{"formula": "NH2/NH-terminated amorphous Si3N4 (4.3 NH2/nm², 4.3 NH/nm²)", "case": "H2 adsorbed on a full inhibitor layer of trichloro(propyl)silane (bound by Si(nPr)Cl3 + H* → SiC3H7Cl2* + HCl; 2.6 per nm²), 1.16 nm² surface unit cell, gas-phase pressure of 10 Pa", "xc": "transition-state theory on ωB97M-V//r2SCAN+rVV10", "remark": "r2SCAN+rVV10 missed its lab check on layers' densities and losses; one patch of a glass that a learned potential made; the slab has a lower form", "base-10 logarithm of the equilibrium fractional coverage of the intact adsorbate at 250 °C, without reactions": -7.6}
{"formula": "clean TiN(100)", "case": "bis(tert-butylimido)bis(dimethylamido)molybdenum adsorbed on a full inhibitor layer of 3-hexyne (bound by hexyne → C6H9* + ½ H2; 2.8 per nm²), less one molecule per cell,, 1.78 nm² surface unit cell, gas-phase pressure of 10 Pa", "xc": "transition-state theory on rev-vdW-DF2//r2SCAN+rVV10", "remark": "not checked against measurements; with estimated vibrations", "base-10 logarithm of the equilibrium fractional coverage of the intact adsorbate at 250 °C, without reactions": -8.0}
{"formula": "bare Ru(0001)", "case": "bis(ethylcyclopentadienyl)ruthenium adsorbed on a full inhibitor layer of benzenethiol (bound by PhSH → C6H5* + S* + ½ H2; 1.9 per nm²), less one molecule per cell,, 1.57 nm² cell, gas at 10 Pa", "xc": "transition-state theory on r2SCAN+rVV10", "remark": "not checked against measurements; the inhibitors move aside, over an unknown barrier; with estimated vibrations", "base-10 logarithm of the equilibrium fractional coverage of the intact adsorbate at 250 °C, without reactions": 0.0}
{"formula": "bare Mo(110)", "case": "hexanethiol adsorbed, 1.12 nm² cell, gas at 10 Pa", "xc": "transition-state theory on r2SCAN+rVV10", "base-10 logarithm of the equilibrium fractional coverage of the intact adsorbate at 250 °C, without reactions": 0.0}
{"formula": "clean Cu(111)", "case": "RuO4 adsorbed on a full inhibitor layer of benzotriazole (bound by benzotriazole → C6H4N3* + ½ H2; 4.7 per nm²), 1.48 nm² surface unit cell, gas-phase pressure of 10 Pa", "xc": "transition-state theory on optB88-vdW//r2SCAN+rVV10", "remark": "not checked against measurements; it binds more strongly between the inhibitors; the adsorbed precursor is ionized, so this holds only at about one per cell; with estimated vibrations", "base-10 logarithm of the equilibrium fractional coverage of the intact adsorbate at 250 °C, without reactions": -4.9}
{"formula": "amorphous SiO2 with 4.1 OH per nm²", "case": "(cyclopentadienyl)tris(dimethylamido)hafnium adsorbed on a full inhibitor layer of butylphosphonic acid (bound by BuPO3H2 + OH* → PC4H10O3* + H2O; 3.4 per nm²), 1.45 nm² cell, gas at 10 Pa", "xc": "transition-state theory on r2SCAN+rVV10", "remark": "not checked against measurements; one patch of a glass that a learned potential made; the slab has a lower form; with estimated vibrations", "base-10 logarithm of the equilibrium fractional coverage of the intact adsorbate at 250 °C, without reactions": -9.4}
{"formula": "amorphous HfO2 surface with an OH density of 6.7 nm⁻²", "case": "bis(cyclopentadienyl)dimethylhafnium adsorbed on a full inhibitor layer of trimethoxy(propyl)silane (bound by Si(nPr)(OMe)3 + H* → SiC5H13O2* + CH4O; 2.5 per nm²), 1.19 nm² surface unit cell, gas-phase pressure of 10 Pa", "xc": "transition-state theory on HSE06-D3(BJ)//r2SCAN+rVV10", "remark": "not checked against measurements; one patch of a glass that a learned potential made; with estimated vibrations", "base-10 logarithm of the equilibrium fractional coverage of the intact adsorbate at 250 °C, without reactions": -7.8}
{"formula": "amorphous TiO2 surface with an OH density of 4.1 nm⁻²", "case": "tetrakis(dimethylamido)hafnium adsorbed on a full inhibitor layer of acetic acid (bound by AcOH + OH* → C2H3O2* + H2O; 4.1 per nm²), less one molecule per cell,, 1.46 nm² surface unit cell, gas-phase pressure of 10 Pa", "xc": "transition-state theory on HSE06-D3(BJ)//r2SCAN+rVV10", "remark": "not checked against measurements; one patch of a glass that a learned potential made; with estimated vibrations", "base-10 logarithm of the equilibrium fractional coverage of the intact adsorbate at 250 °C, without reactions": -8.8}
{"formula": "bare C54 TiSi2(001) surface", "case": "tetrakis(dimethylamido)hafnium adsorbed on a full inhibitor layer of butanethiol (bound by BuSH → C4H9S* + H*; 5.1 per nm²), less one molecule per cell,, 1.57 nm² surface unit cell, gas-phase pressure of 10 Pa", "xc": "transition-state theory on rev-vdW-DF2//r2SCAN+rVV10", "remark": "not checked against measurements; the slab has a lower form; with estimated vibrations", "base-10 logarithm of the equilibrium fractional coverage of the intact adsorbate at 250 °C, without reactions": -9.5}
{"formula": "amorphous Ta2O5 with 4.7 OH per nm²", "case": "tetrakis(dimethylamido)hafnium adsorbed on a full inhibitor layer of trimethoxy(propyl)silane (bound by Si(nPr)(OMe)3 + H* → SiC5H13O2* + CH4O; 1.6 per nm²), 1.27 nm² cell, gas at 10 Pa", "xc": "transition-state theory on HSE06-D3(BJ)//r2SCAN+rVV10", "remark": "not checked against measurements; one patch of a glass that a learned potential made; the slab has a lower form; with estimated vibrations", "base-10 logarithm of the equilibrium fractional coverage of the intact adsorbate at 250 °C, without reactions": -6.5}
{"formula": "bare W(110)", "case": "bis(tert-butylimido)bis(dimethylamido)molybdenum adsorbed on a full inhibitor layer of butanal (bound by butanal → C4H7O* + ½ H2; 4.0 per nm²), less one molecule per cell,, 1.48 nm² cell, gas at 10 Pa", "xc": "transition-state theory on r2SCAN+rVV10", "remark": "not checked against measurements; with estimated vibrations", "base-10 logarithm of the equilibrium fractional coverage of the intact adsorbate at 250 °C, without reactions": -6.1}
{"formula": "hydroxylated (-111) surface of monoclinic ZrO2, with 4.5 bridging OH groups per nm²", "case": "tricarbonyl(trimethylenemethane)ruthenium adsorbed on a full inhibitor layer of bis(dimethylamino)dimethylsilane (bound by SiMe2(NMe2)2 + H* → SiC4H12N* + C2H7N; 2.3 per nm²), 1.33 nm² surface unit cell, gas-phase pressure of 10 Pa", "xc": "transition-state theory on ωB97M-V//r2SCAN+rVV10", "remark": "not checked against measurements; the reference layer relaxed to a lower form; with estimated vibrations", "base-10 logarithm of the equilibrium fractional coverage of the intact adsorbate at 250 °C, without reactions": -10.4}
{"formula": "clean Pt(111)", "case": "tetrakis(dimethylamido)hafnium adsorbed on a full inhibitor layer of acetylacetone (enol) (bound by Hacac → C5H7O2* + ½ H2; 2.4 per nm²), less one molecule per cell,, 1.67 nm² surface unit cell, gas-phase pressure of 10 Pa", "xc": "transition-state theory on rev-vdW-DF2//r2SCAN+rVV10", "remark": "not checked against measurements; with estimated vibrations", "base-10 logarithm of the equilibrium fractional coverage of the intact adsorbate at 250 °C, without reactions": -6.1}
{"formula": "Si0.5Ge0.5(100)(2×1) at 1 ML Cl coverage (one Cl on each dimer atom)", "case": "AsH3 adsorbed, 1.22 nm² surface unit cell, gas-phase pressure of 10 Pa", "xc": "transition-state theory on rev-vdW-DF2//r2SCAN+rVV10", "remark": "not checked against measurements; one random arrangement of the alloy", "base-10 logarithm of the equilibrium fractional coverage of the intact adsorbate at 250 °C, without reactions": -9.1}
{"formula": "Si(110), with one H on each top Si atom", "case": "(tert-butyl)phosphine adsorbed, 1.25 nm² cell, gas at 10 Pa", "xc": "transition-state theory on rev-vdW-DF2//r2SCAN+rVV10", "remark": "not checked against measurements", "base-10 logarithm of the equilibrium fractional coverage of the intact adsorbate at 250 °C, without reactions": -9.6}
{"formula": "a-Al2O3 with 7.2 F/nm²", "case": "aniline adsorbed, 1.11 nm² surface unit cell, gas-phase pressure of 10 Pa", "xc": "transition-state theory on rev-vdW-DF2//r2SCAN+rVV10", "remark": "not checked against measurements; includes a rearrangement of the surface; one patch of a glass that a learned potential made; the slab has a lower form", "base-10 logarithm of the equilibrium fractional coverage of the intact adsorbate at 250 °C, without reactions": 0.0}
{"formula": "bare Ir(111)", "case": "butanethiol adsorbed, 1.02 nm² cell, gas at 10 Pa", "xc": "transition-state theory on rev-vdW-DF2//r2SCAN+rVV10", "remark": "this method missed its lab check on desorption", "base-10 logarithm of the equilibrium fractional coverage of the intact adsorbate at 250 °C, without reactions": 0.0}
{"formula": "model ruthenium native oxide, disordered RuO2 on Ru(0001), OH density 3.8 per nm²", "case": "MoCl5 adsorbed on a full inhibitor layer of acetic acid (bound by AcOH + OH* → C2H3O2* + H2O; 3.8 per nm²), 1.57 nm² surface unit cell, gas-phase pressure of 10 Pa", "xc": "transition-state theory on optB88-vdW//r2SCAN+rVV10", "remark": "not checked against measurements; its electronic state is in doubt; one patch of a glass that a learned potential made; with estimated vibrations", "base-10 logarithm of the equilibrium fractional coverage of the intact adsorbate at 400 °C, without reactions": -5.1}